Calculated properties

## Ba5In2Sn (Fmmm)
r²SCAN+SOC results
density of states within about 0.4 eV of the Fermi energy: 0.947 states/eV per atom

## CeCoGe (P4/nmm)
BEEF-vdW results
magnetic moment per atom: 0.43 μ_B/atom

## Ga₂SeS (R3m), ultrathin sheet, 2 ML
rSCAN results
remark: doubtful
ionisation energy: 5.77 eV

## Sr₆Pt₂Pd(101̄1) surface (P3̄1m), 14.1 Å thick
PBEsol results
work function: 2.60 eV

## CaO
PBEsol results
compression modulus: 116 GPa
observed: bulk modulus = 112.5 GPa (rock salt, single crystal, 298 K, adiabatic, ultrasonic pulse)

## AlNbO₄ (P2/c), Sn_Al, 1-in-8 replacement
HSE06 results
calculated largest gap near EF: 4.409 eV
calculated occupied-unoccupied gap: 0.000 eV

## Tl₂PbZrS₄ (C2/c), neutral Hᵢ, supercell size: 32 atoms
optB88-vdW results
remark: doubtful
total magnetic moment per cell: 0.232 Bohr magnetons
largest local magnetic moment (spin contribution): 0.067 Bohr magnetons

## Np₃Se₄ (I4̄3d), P_Se, 12.5% P doping
AM05 results
density of states within about 0.4 eV of the Fermi energy: 2.585 states/eV per atom
spin polarization ratio near the Fermi energy: 94.25 %
total magnetic moment per cell: 24.98 Bohr magnetons
largest local magnetic moment (spin contribution): 3.947 Bohr magnetons

## CaPd₆Cu₆ (C2/m), neutral V_Pd (site 1 of 3), supercell size: 26 atoms
r²SCAN+SOC results
density of states within about 0.4 eV of the Fermi energy: 0.345 states/eV per atom

## La₈Sb₂Te₄SeS (C2/m)
r²SCAN results
density of states within about 0.4 eV of the Fermi energy: 0.529 states/eV per atom
mixing enthalpy with respect to P2/m La₄SbTe₂Se and P2/m La₄SbTe₂S: 0.532 meV/atom

## Zn₃Al₂Te₆ (R3)
HSE06 results
calculated band gap: 2.42 eV

## Cd₂SnBr₆ (C2/m)
HSE06+D3 results
calculated band gap: 3.11 eV